DFT results

We ran HSE06 on r2SCAN+rVV10 geometries on rock salt AlN with La on 8.33% of the cation sites (stress-free, one quasi-random Al44La4N48 cell) (remark: the same calculation in r2SCAN+rVV10 missed its lab check) and found that its total energy relative to the wurtzite structure is 397.7 meV per formula unit.

When O_i point defect near the interface of a-HfO2 on a-In3GaZn2O8 (1.0 Å into the amorphous HfO2 from interface 1, bonded to 1 In + 2 O at charge +2, bonded to 1 Hf + 1 In + 1 Zn at charge -2) is calculated with DFT-r2SCAN (remark: one site in one model; shallow levels aren't counted), the energetically favored charge state with the Fermi level at the top of the valence band of amorphous In3GaZn2O8 is 1 e and the q(EF = E_CBM), a-In3GaZn2O8 is -2 e.

We ran rev-vdW-DF2 on C2H2 adsorbed on Ir(111) and found that its change in zero-point vibrational energy (ZPVE) upon adsorption is 0.1 eV, its net adsorbate charge (Bader partitioning of the electron density) is -0.28 e, its adsorption-induced work function shift Δφ for a surface area of 1.03 nm² per adsorbate is -0.47 eV and its harmonic ν_max of the adsorbate is 3044 cm⁻¹.

We ran RPBE//rev-vdW-DF2 on incoming H atom adsorbed on Rh(111) with 10.2 H per nm² already on the surface (1.57 nm² surface supercell) (remark: the same calculation in rev-vdW-DF2 missed its lab check on clean surfaces; the clean surface's cell may differ in width) and found that its change in E_ads with respect to the pristine surface (positive = less strongly bound) is 0.05 eV.

We ran harmonic transition-state theory on optB88-vdW//rev-vdW-DF2 on *SiHCl → *SiCl + *H on NiSi2(111) (Si-terminated) (remark: the same calculation in rev-vdW-DF2 missed its lab check on barriers) and found that its log10 of the forward rate constant in s⁻¹ at 200 °C is 8.8, its log10 of the forward rate constant in s⁻¹ at 300 °C is 9.5, its log10 of the forward rate constant in s⁻¹ at 400 °C is 10.1 and its log10 kb (s⁻¹ per site, unit coverages) at 300 °C is 9.5.

We ran HISS on one N atom replacing one O atom in amorphous In-Ga-Zn oxide (In:Ga:Zn atomic ratio 2:1:3) (site mean) (remark: a learned potential made the glass; not checked against measurements, and a related check on crystals missed; a single hole may be bound too weakly) and found that its (0/+) thermodynamic transition level below the conduction band edge is 1.08 eV, its (-/0) thermodynamic transition level below the conduction band edge is 0.86 eV, its (0/+) thermodynamic transition level above the valence band edge is 2.01 eV and its (-/0) thermodynamic transition level above the valence band edge is 2.23 eV.

When a surface Ti atom (bonded to 5 N, and to C of the adsorbate; 0.1 Å above the adsorbate-free surface's top heavy atom) beside intact adsorbed butanal on bare, unpassivated (100) TiN (θ = 0.86 nm⁻²) is calculated with PBEsol ΔSCF on r2SCAN+rVV10 geometries (remark: its lab check passed, but had no case like this; its calibration, in a metal, may not carry over), the Ti 2p3/2 core-electron binding energy (CEBE) from EF on a scale anchored to one measured line is 454.90 eV.

When adsorbed atomic B on Al-terminated Al3Ta(110) is calculated with rev-vdW-DF2 (remark: this method missed its lab check), the formation energy relative to BH3(g) and H2(g) is 0.54 eV.

When SiMe3(NMe2) adsorbed on a free monolayer of MoS2 (molecular adsorption, coverage 0.72 nm⁻²) is calculated with HSE06-D3//r2SCAN+rVV10 (remark: not checked against measurements), the ΔE_ads (negative means binding) is -0.76 eV.

When Sb on Al's site in wurtzite AlN [P63mc] is calculated with DFT-r2SCAN, the closest antimony–nitrogen distance, charge state 0 is 2.08 angstrom, the displacement of Sb from the lattice site in charge state 0 is 0.04 angstrom, the closest antimony–nitrogen distance, charge state -1 is 2.12 angstrom, the displacement of Sb from the lattice site in charge state -1 is 0.26 angstrom, the closest antimony–nitrogen distance, charge state -2 is 2.16 angstrom and the displacement of Sb from the lattice site in charge state -2 is 0.43 angstrom.

We ran RPBE on rescaled r2SCAN geometries on Ta2C (tantalum hemicarbide) [P-3m1, no. 164] and found that its formation energy per atom is -0.65 eV per atom. When Ta2C (α, hexagonal, P-3m1) is measured, the formation enthalpy is -197.6 kJ/mol (298 K).

We ran HSE06 + Boltzmann transport with a constant relaxation time on La5Ru2 [C2/c, no. 15] (r²SCAN geometry, b < c < a setting) (remark: the same calculation in r2SCAN missed its lab check on Hall coefficients for a constant mean free path) and found that its 295 K ordinary Hall coeff. (low field, avg. over directions, − for electrons, + for holes) is -3.50 ×10⁻¹⁰ m³/C.

We ran r2SCAN+rVV10 on free-standing Al2O3(100) (θ parent phase, C2/m, thickness of 6 cation layers) (planes indexed in a 11.8 × 2.9 × 5.6 Å lattice, (2×1) surface mesh, loading of 2 H2O/33 Å² on each face) (remark: not checked against measurements; sensitive to the arrangement of H; the k-mesh can miss a band edge) and found that its mean electron affinity χ of the two faces, referenced to the bulk conduction band minimum is 0.47 eV.

We ran r2SCAN ΔSCF on r2SCAN+rVV10 geometries on an O atom (in C2H6GaO; bonded to H and Ga; accepting an H bond from O) of the adsorbed product of the step O-GaEt2* + H2O → O-GaEt(OH)* + C2H6 (earlier: GaEt3 binds at O-H and loses Et as C2H6) on α-cristobalite SiO2(101) with 4.9 Q³ silanols/nm² (θ = 0.61 nm⁻²) (remark: not checked against measurements; the product may have lower forms) and found that its ΔEB(O 1s) relative to O bound to 2 H in H2O(g) is -2.26 eV, its initial-state component of the O 1s binding energy shift with respect to O coordinated by 2 H atoms in gaseous H2O is 0.12 eV and its final-state contribution to the O 1s core-level shift relative to O bonded to 2 H in gas-phase H2O is -2.38 eV.

We ran DFT-HSE06 on (Zn, Hf)-codoped w-AlN with Zn on 25% and Hf on 25% of cation sites (fully relaxed Al24Zn12Hf12N48 supercell, one special quasi-random structure) (remark: the same calculation in r2SCAN+rVV10 missed its lab check) and found that its ε∞ (E ⊥ c) is 5.14 and its high-frequency relative permittivity ε∞ along c is 5.37.

We ran PBE0-D3(BJ)/SMD//B3LYP-D4 on the aqueous cleavage of the Si-O bond of SiF3-OSO2OH (a cluster model of SiO2 in sulfuric acid) by water (3 additional explicit water molecules, pure water, associative mechanism) (remark: this method missed its lab check; the change with temperature is unreliable) and found that its common logarithm of the transition-state theory (TST) rate per bond per second in pure water at 80 °C is 10.3 and its common logarithm of the transition-state theory (TST) rate per bond per second in pure water at 160 °C is 10.7.

We ran RPBE//r2SCAN+rVV10 on the reaction Si3H8(g) → SiH(SiH3)2* + H* (dissociative adsorption) at neighbouring atoms of two dimers in one row (bare Si and bare Si) on otherwise H-covered Si(001)-2×1 (2.36 nm² cell) (remark: r2SCAN+rVV10 missed its lab check on barriers; the saddle may be that of another motion) and found that its activation energy from the adsorbed state is -0.06 eV, its transition state energy with respect to the isolated reactants is 0.17 eV, its reverse activation energy is 2.11 eV and its Ea,overall (largest energy increase from any state to a later one) is 0.22 eV.

When near-interface oxygen vacancy in a-HfO2/a-SiO2 (0.8 Å into the amorphous SiO2 from interface 1, total charge +2, reaction: H in the O vacancy + H on a nearby anion → the vacancy + H2) is calculated with r2SCAN + transition-state theory with a kT/h prefactor (remark: one path at one site in one model; an end point may not be fully relaxed; may include a change elsewhere in the stack; more than one step, with one saddle converged; the products have a lower arrangement; not checked against measurements), the log10 of the ZPE-corrected reverse rate constant in s⁻¹ at 125 °C is -1.6 and the log10 of the ZPE-corrected reverse rate constant in s⁻¹ at 400 °C is 4.6.

We ran HSE06-D3(BJ)//r2SCAN+rVV10 on the reaction Y* + 3 F* + 3 HNMe2(g) → Y vacancy + Y(NMe2)3(g) + 3 HF(g) at a top Y atom (originally bonded to 8 F) on YF3 (010) (surface unit cell of 1.66 nm²) (remark: r2SCAN+rVV10 missed its lab check on which materials etch) and found that its overall ΔE per removed atom is 10.16 eV.

We ran RPBE//r2SCAN+rVV10 on the reaction GeH4(g) → GeH3* + H* (dissociative adsorption; GeH3 goes to the Ge atom and H to the Sn atom) at the two atoms of one dimer (bare Ge and bare Sn) on H/Ge(001)-(2×1), H-covered everywhere but the reaction site (surface cell area 2.56 nm²) (remark: r2SCAN+rVV10 missed its lab check on barriers; other bonds change too; the product isn't quite the equation's) and found that its reverse activation energy is 0.58 eV.

We ran DFT-r2SCAN on the exchange of a host Al atom with a neighboring Al vacancy in HfAl [Cmcm, no. 63] (migration path of 4.18 Å, initial-to-final site vector (1, 0.14, 0.5) in crystal coordinates) (remark: not checked against measurements; another atom leaves its site on the way) and found that its forward hop barrier is 5.08 eV.

When the reaction Hf(NMe2)* + Cl* + HNMe2(g) → Hf(NMe2)2* + HCl(g) at a top Hf atom (originally bonded to 4 O and 3 Cl) on chlorinated m-HfO2(-111), Cl areal density 9.2 × 10¹⁴ cm⁻² (surface unit cell of 1.31 nm²) is calculated with r2SCAN+rVV10 (remark: not checked against measurements; includes the strain of a crowded layer; may include a rearrangement of the surface), the energy change on ligand uptake is 0.87 eV.

When the gas-phase dissociation Ir(hfac)(CO)2 → Ir(CO)2 + hfac (hfac: hexafluoroacetylacetonato) is calculated with PBE0-D3(BJ)//ωB97X-D3(BJ) (remark: not checked against measurements), the BDE(0 K) is 4.69 eV.

We ran PBEsol ΔSCF on r2SCAN+rVV10 geometries on a Ta atom (bonded to 5 Cl, and to 3 Ru of the surface) of intact adsorbed TaCl5 on clean Ru(0001) surface (θ = 0.99 nm⁻²) (remark: not checked against measurements; less sure for a transition metal in a compound) and found that its ΔBE(Ta 4f7/2) vs. Ta bonded to 5 Cl in gas-phase TaCl5, after adding the work function Φ of the adsorbate-free surface is -4.28 eV.

When Zn on In's site in bixbyite In2O3 [Ia-3] (charge +1, spin 1, on the In site with 6 O at a mean 2.19 Å, about C2 symmetry, nucleus: In with 6 O at 2.11 to 2.25 Å, 4.36 Å from the atom with the most spin, mean of 2 alike) is calculated with DFT-HSE06 (remark: a lower, rearranged state exists; the isotropic part lacks core polarization), the isotropic hyperfine coupling constant a_iso for ¹¹⁵In is -13.6 MHz and the axial hyperfine parameter b for indium-115 (with A∥ = a + 2b) is 0.42 MHz.

When a Zn atom (neighbours O at 1.92, 1.94 and 2.00 Å; H at 1.62 Å; nearest metal Ga at 2.98 Å; 1.62 Å from the defect) at interstitial H (charge -1; as H on metal; nearest metals Zn at 1.6 Å, In at 1.8 Å, Ga at 2.5 Å, Zn at 3.0 Å and In at 3.2 Å) in amorphous phase of InGaZnO4 (270 K/ps quench) is calculated with LAK ΔSCF on r2SCAN geometries (remark: not checked against measurements; a learned potential made the glass; usually not the lowest form at this charge; without the cell's charged background, about 0.2 eV higher per unit of positive charge), the ΔBE(Zn 2p) relative to the Zn mean in the defect-free film is 0.02 eV.

We ran detailed balance with unit sticking on rev-vdW-DF2 on the CH3CHCH2/W(110) adsorption system (remark: this method missed its lab check on binding energies) and found that its common logarithm of the desorption rate coefficient k_des in s⁻¹ at 200 °C is -1.9, its common logarithm of the desorption rate coefficient k_des in s⁻¹ at 300 °C is 1.5 and its common logarithm of the desorption rate coefficient k_des in s⁻¹ at 400 °C is 3.9.

We ran HSE06 on r2SCAN+rVV10 geometries on Ca-Hf codoped zincblende Al0.75Sc0.25N with 2.08% and 2.08% of the cations replaced, respectively (fully relaxed Al34Sc12HfCaN48 supercell, one special quasi-random structure) (remark: this method missed its lab check) and found that its calculated electronic band gap (counting any defect levels) is 3.47 eV.

We ran scalar-relativistic CCSD(T) on the isolated neutral Mg–Al diatomic system (lowest potential curve found, separated-atom asymptote set to zero) (remark: not checked against measurements) and found that its interaction potential at an internuclear distance of 0.35 Å is 1040.2 eV, its interaction potential at an internuclear distance of 0.4 Å is 753.0 eV, its interaction potential at an internuclear distance of 0.45 Å is 568.8 eV, its interaction potential at an internuclear distance of 0.5 Å is 447.4 eV, its interaction potential at an internuclear distance of 0.6 Å is 282.7 eV and its interaction potential at an internuclear distance of 0.7 Å is 165.8 eV.

We ran CCSD(T)//ωB97X-D3(BJ) on the gas-phase bond fission of OsI4 yielding OsI3 + I (remark: not checked against measurements) and found that its BDE(0 K) is 2.09 eV.

When Mg on Sc's site in cubic Sc2O3 [Ia-3] (on the 24d site with 6 O neighbours at a mean 2.12 Å) is calculated with DFT-HSE06 (remark: a charge may not be stable; not checked against measurements), the maximum stable charge state, q_max is 3 e.

We ran r2SCAN+rVV10 on the reaction C5H13O2Si* + H2 → C5H14O2Si + H* at a full inhibitor layer of trimethoxy(propyl)silane (bound by Si(nPr)(OMe)3 + H* → SiC5H13O2* + CH4O; 1.6 per nm²) on amorphous Ta2O5 surface with an OH density of 4.7 nm⁻² (1.27 nm² surface unit cell) (remark: one patch of a glass that a learned potential made; the slab has a lower form) and found that its dTS(Si–H) of the bond formed in the reaction is 1.73 angstrom, its dTS(H–O) of the bond formed in the reaction is 1.15 angstrom, its transition-state distance of the cleaved H-H bond is 1.11 angstrom, its Si–O separation at the saddle point for the bond that breaks is 1.77 angstrom and its lower bound on the saddle-point imaginary frequency is 1078 cm⁻¹.